DFT results

Y3GaC [Pm-3m], r2SCAN structure by HSE06 + Boltzmann transport with a constant relaxation time (remark: the same calculation in r2SCAN missed its lab check on Hall coefficients for a constant mean free path; its Fermi surface is small, so slight doping could change this greatly) => initial slope dρ_H/dB of the ordinary Hall resistivity at 295 K (negative if electron-like) -260 ×10⁻¹⁰ m³/C
HfZrO4 [Pc], Al on Zr's site next to a vacancy of O, polar orthorhombic phase, Hf and Zr in alternate (001) planes, charge +2, spin 1/2, on the O site with 2 Hf and 2 Zr at a mean 2.19 Å, about C1 symmetry, nucleus: Al with 6 O at 1.92 to 1.98 Å, part of the defect, 1.95 Å from the atom with the most spin by DD-PBE0 on HSE06 geometries => quadrupole coupling constant C_Q(²⁷Al) 3.51 MHz, net unpaired spin inside the atomic Voronoi polyhedron -0.008 electrons
gaseous ZrCl3(Me-amd)⁺, doublet, cation of: trichloro(N,N'-dimethylacetamidinato)zirconium by ωB97X-D3(BJ) => narrowest Cl–Zr–N angle 87 degrees, maximum Cl-Zr-N angle 143 degrees, N-Zr-N bond angle 55 degrees
cubic In3AlAs4 [P-43m, no. 215], Na dopant on an In site, ordered alloy by r2SCAN+rVV10 (remark: the spin is unsure) => no. of unpaired e⁻ (charge 0) 2, no. of unpaired e⁻ (charge -1) 1, no. of unpaired e⁻ (charge -2) 0.0, Na site-projected magnetic moment inside the PAW augmentation sphere, defect charge 0 0.02 Bohr magnetons
amorphous Hf0.5Zr0.5O2 on amorphous SiO2, O atom (bonded to 2 Zr at 2.05 to 2.37 Å and 2 Hf at 2.17 to 2.30 Å; 5.6 Å into the amorphous Hf0.5Zr0.5O2 from the interface) in a stack by r2SCAN ΔSCF on HSE06 geometries (remark: atoms' shifts narrowly missed their lab check; one small model of the interface) => core-level shift (CLS) of O 1s from its mean binding energy at interior sites of the amorphous Hf0.5Zr0.5O2 -0.04 eV
gas-phase reaction AlF3 + HCOOH → Al(HCOO)F2 + HF by PBE0-D3(BJ)//ωB97X-D3(BJ) => 298 K reaction enthalpy -37.3 kJ/mol
isolated system of one neutral sodium atom and one neutral bromine atom, lowest-lying state found, measured from the free-atom dissociation limit by scalar-relativistic LDA (remark: not checked against measurements) => two-body interaction energy at 1.1 Å separation 42.00 eV, two-body interaction energy at 1.2 Å separation 28.52 eV, two-body interaction energy at 1.3 Å separation 19.33 eV, two-body interaction energy at 1.4 Å separation 12.67 eV, two-body interaction energy at 1.5 Å separation 7.706 eV, two-body interaction energy at 1.6 Å separation 4.019 eV
gas-phase reaction SiPh(NMe2)3 → Si(NMe2)3 + Ph by a collision-limit estimate on ωB97M-V//PBE0-D3(BJ) (remark: not checked against measurements) => log₁₀ of the upper-bound high-pressure-limit rate coefficient in s⁻¹ at 200 °C -28.2, log₁₀ of the upper-bound high-pressure-limit rate coefficient in s⁻¹ at 300 °C -19.7, log₁₀ of the upper-bound high-pressure-limit rate coefficient in s⁻¹ at 400 °C -13.7
one-OH-one-H-per-dimer Si(100)-(2×1) with all OH on the same side of the row, after 2.5 nm⁻² of the OH is displaced by Cl, removal of one surface atom as SiCl2(g), surface unit cell of 1.18 nm² by rev-vdW-DF2//r2SCAN+rVV10 (remark: not checked against measurements; an upper bound) => ΔE_rem (minimum over sites found, any ligands supplied by the surface) 5.04 eV
a-Si3N4 surface at coverages of 4.3 nm⁻² for NH2 and 4.3 nm⁻² for NH, etch step (*N)3Si(NH2) + HF(g) + H2O(g) → (*N)3SiF + H2O(g) + NH3(g) (HF replacing NH2, with H2O as the proton's relay), four-coordinate Si site, Si-N = 1.73/1.73/1.79/1.79 Å in the initial state, 1.73 Å bond dissociates, 1.16 nm² periodic cell by r2SCAN+rVV10 (remark: this method missed its lab check on barriers; a higher saddle may lie on the way; its edge-sharing tetrahedra may be unusually reactive; one patch of a glass that a learned potential made; one site of one small amorphous model; the saddle covers only a later part of the step; the surface is metastable, as it has a lower form) => forward barrier from the adsorbed state 1.15 eV, transition-state energy relative to the separated reactants -0.60 eV
hexagonal ruthenium [P63/mmc, no. 194], migration of the H interstitial, H at the maximum of the energy profile for [001] diffusion, neighboring 3 Ru by r2SCAN meta-GGA => nearest H–Ru separation 1.67 angstrom, distance from H to the nearest ideal Ru lattice site 1.56 angstrom, H hop length 2.13 angstrom
perovskite SrTiO3 with 1 Hf for Ti in 4 formula units, (111) film clamped to the lattice of SrRuO3, space group P1 by r2SCAN+rVV10 (remark: not checked against measurements; for one orientation of the dopants) => effective number of nearest neighbors around Hf 6, Δr_max(Hf) from the ideal site 0.02 angstrom, mean titanium–ligand distance 1.948 angstrom, length of the shortest bond to any titanium atom 1.867 angstrom, effective number of nearest neighbors around Ti 5.9, Δr_max(Ti) from the ideal site 0.10 angstrom
tBuNH2 adsorbed on hydroxylated monoclinic ZrO2(-111), with 4.5 bridging OH per nm², coverage 0.75 per nm², intact by r2SCAN+rVV10 in VASP (remark: not checked against measurements) => binding energy to the surface (negative if bound) -1.45 eV
gaseous MoCl5, name: molybdenum pentachloride by ωB97M-V//ωB97X-D3(BJ) (remark: not checked against measurements) => adiabatic ionisation energy 9.47 eV, vertical electron affinity EA_v 3.99 eV, AEA 4.39 eV, negative-ion vertical detachment energy 4.55 eV
gaseous Li(OAc), name: (acetato)lithium by ωB97M-V//ωB97X-D3(BJ) => O 2p character of the orbital vacated on vertical ionization 96 %, r_rms of the orbital vacated on vertical ionisation 1.4 angstrom
reaction Al(dmap)Cl2* → AlCl2* + dmap* on Al/Ni-terminated NiAl(110), dmap: 1-dimethylamino-2-propoxide by rev-vdW-DF2 (remark: this method missed its lab check; DFT didn't follow the whole path) => TS energy vs. gas-phase reactant -0.50 eV
tetragonal BaMg2Sn2 [P4/nmm, no. 129], after r2SCAN structural relaxation by PBEsol + Boltzmann transport with a constant mean free path (remark: the same calculation in r2SCAN missed its lab check; a component's sign depends on the scattering that is assumed; may not be converged; so anisotropic that a polycrystal's value can lie far from the mean) => normal Hall coefficient at 295 K (low field along a, negative for n-type conduction) -16.2 ×10⁻¹⁰ m³/C, ordinary Hall coefficient R_0 in the low-field limit (T = 295 K, H ∥ c, negative for electrons) 0.485 ×10⁻¹⁰ m³/C, orientation-averaged normal Hall coefficient at 295 K (low field, negative for n-type conduction) -10.6 ×10⁻¹⁰ m³/C
otherwise H-covered Ge(001)-2×1, with its top layer of Si, band of the bend of H bonded to two Si (the lower in wavenumber of 2 such; one mode per cell) at the reacting site after the step Cl* + H* → HCl(g) (with both atoms from the first of two neighbouring top atoms that aren't dimerised (SiH-Cl and SiH-H); each site atom also has an outer H), 2.6 nm² supercell by r2SCAN+rVV10 (remark: not checked against measurements; this method's intensities are noisy on Si and Ge, and weak ones by twofold or more; the product may have lower forms) => infrared intensity I_⊥ (per cell, field perpendicular to the surface plane) 0.0 km/mol
slab model of the tetragonal HfO2 (101) surface (P42/nmc, free-standing, 6 cation layers), hkl for a 3.6 × 3.6 × 5.2 Å cell, adsorbate-free, 2 Hf → Sc substitution + 1 O vacancy per 45 Å² cell, Sc in cation layer 1 from the surface by r2SCAN+rVV10 (remark: this method missed its lab check; includes the doped film's leaving its phase; includes the doped film's leaving its phase with the dopants in the middle) => segregation energy from the film's middle (negative if favorable) -0.410 eV per Sc
Langmuir–Hinshelwood step SiN(CH3)2* + H* → HN(CH3)2* + Si* on Si-terminated tetragonal WSi2(112) by optB88-vdW//rev-vdW-DF2 (remark: the same calculation in rev-vdW-DF2 missed its lab check; the saddle is only one stage's, and another may be higher; DFT didn't follow the whole path) => transition-state energy relative to the separately adsorbed reactants 1.27 eV
amorphous gallium-zinc oxide (1:1 Ga:Zn), O atom (bonded to 1 Ga and 2 Zn; to 1 Ga and 3 Zn without the defect; 2.95 Å from the defect) at an O vacancy holding one H (charge +1; as H on metal; the missing O was bonded to 2 Ga and 1 Zn; nearest metals Zn at 1.9 Å, Ga at 2.1 Å, Ga at 2.2 Å, Ga at 3.2 Å and Zn at 3.2 Å) by HSE06 on r2SCAN geometries (remark: such values missed their lab check; a learned potential made the glass) => ¹⁷O C_Q 4.60 MHz
cubic copper [Fm-3m, no. 225], isolated 1.07 nm thick (100) slab, 6 layers of atoms, upper face decorated with ordered fluorine adatoms (7.8 nm⁻²), J ∥ [001], T = 300 K by r2SCAN meta-GGA (remark: not checked against measurements) => ballistic conductance per unit width for a Fermi level shift of -0.2 eV 9.70 G₀/nm, ballistic conductance per unit width for a Fermi level shift of -0.1 eV 8.47 G₀/nm, ballistic conductance per unit width for a Fermi level shift of +0.1 eV 8.98 G₀/nm, ballistic conductance per unit width for a Fermi level shift of +0.2 eV 11.3 G₀/nm
P2* dissociation to 2 P* on Ir(211) by harmonic transition-state theory on rev-vdW-DF2 (remark: this method missed its lab check on barriers; a pose with a barely broken bond is lower) => log10 of the forward rate constant in s⁻¹ at 200 °C 12.4, log10 of the forward rate constant in s⁻¹ at 300 °C 12.5, log10 of the forward rate constant in s⁻¹ at 400 °C 12.5
amorphous SiO2 with 4.1 OH per nm², HfI4 adsorbed on a full inhibitor layer of (dimethylamino)trimethylsilane (bound by SiMe3(NMe2) + H* → SiC3H9* + C2H7N; 2.8 per nm²), 1.45 nm² cell by HSE06-D3(BJ)//r2SCAN+rVV10 (remark: not checked against measurements; one patch of a glass that a learned potential made; the slab has a lower form) => E_ads of the molecule (negative = bound) -0.67 eV
Al(C2H5)Cl(ads) → AlCl(ads) + C2H5(ads) on Al3Ti(110) with Al termination by optB88-vdW//rev-vdW-DF2 (remark: this method puts whole depositions too far uphill) => ΔE of reaction with adsorbates at infinite separation 0.45 eV
amorphous indium-gallium oxide (1:2 In:Ga), Ga atom (bonded to 4 O; to 5 O without the defect; 3.70 Å from the defect) at interstitial H (charge -1; as H on metal; nearest metals In at 1.8 Å, Ga at 2.1 Å, Ga at 3.1 Å, Ga at 3.4 Å and Ga at 3.7 Å) by HSE06 on r2SCAN geometries (remark: such values missed their lab check; a learned potential made the glass; usually not the lowest form at this charge) => quadrupole interaction constant C_Q of the ⁷¹Ga nucleus -23.0 MHz
the reaction B2* → 2 B* on Ni-terminated δ-Ni2Si(100) (axes b < a < c) by rev-vdW-DF2 (remark: this method missed its lab check; the saddle has no imaginary mode on a rigid slab; the surface itself rearranges) => E_a from the adsorbed reactant 0.41 eV
gaseous PdBr2, name: palladium dibromide by binary-encounter-Bethe (BEB) theory on Hartree-Fock orbitals with an ωB97M-V threshold (remark: not checked against measurements; Hartree-Fock's electronic state may differ from DFT's) => electron-impact total ionization cross section (TICS) at 10 eV 0.0354 Å², electron-impact total ionization cross section (TICS) at 12 eV 0.782 Å², electron-impact total ionization cross section (TICS) at 15 eV 2.68 Å², electron-impact total ionization cross section (TICS) at 20 eV 5.79 Å², electron-impact total ionization cross section (TICS) at 30 eV 9.54 Å², electron-impact total ionization cross section (TICS) at 50 eV 12.4 Å²
I atom loss from gas-phase SiOI⁻ to give SiO⁻ by ωB97M-V//ωB97X-D3(BJ) (remark: not checked against measurements) => 0 K dissociation energy 3.78 eV
polar orthorhombic (Pca21) HfO2 with Nd on 6.25% of the cation sites and compensating vacancies on 1.56% of the O sites, (001) film at +2% biaxial strain, one quasi-random Hf30Nd2O63 cell, single domain, axis 1 the long one and 3 along the polarization as counted from fluorite by DFT (PBEsol) (remark: not checked against measurements) => 33 component of the piezoelectric stress tensor e -2.06 C/m², 31 component of the piezoelectric stress tensor e -2.94 C/m², 32 component of the piezoelectric stress tensor e -1.85 C/m², 15 component of the piezoelectric stress tensor e -0.64 C/m², 24 component of the piezoelectric stress tensor e 0.41 C/m²
Si2ON2 [Cmc21], interstitial Mn by DD-RSH-CAM (remark: a lower state may be missing; this method missed its lab check) => maximum stable charge state, q_max 2 e, lowest stable charge state q -3 e
N on O's site in amorphous In-Ga-Zn oxide (In:Ga:Zn = 1:1:2), at an O site originally bonded to Zn at 1.92 Å, Zn at 1.95 Å, In at 2.11 Å by HISS (remark: a learned potential made the glass; not checked against measurements, and a related check on crystals missed; one site in one model; includes a lasting rearrangement of the glass) => trap depth E_c − E_t (-/+) 0.79 eV, trap level E_t − E_v (-/+) 2.58 eV